compound	system	functional	remark	thermodynamic transition level ε(+2/0) relative to the valence band maximum of amorphous Hf0.5Zr0.5O2 [eV]
an O vacancy near the interface of amorphous Hf0.5Zr0.5O2 on amorphous SiO2	1.2 Å into the amorphous Hf0.5Zr0.5O2 from interface 1	HISS	one site in one model; a nearby site is lower; a lower state of another sort isn't counted; a lower structure may be missing; the same calculation in HSE06 missed its lab check	4.49